| compound | method | remark | log10 of the backward rate constant in s⁻¹ (300 °C, per site at unit coverages) |
|---|---|---|---|
| the reaction MoCl5* + H* → MoCl4* + HCl* on Si-terminated Mo5Si3(110) | harmonic transition-state theory on RPBE//rev-vdW-DF2 | a bond is so stretched that an adsorbate may be little more than its pieces; only an estimate, as no saddle converged; further bonds break past the saddle | -3.4 |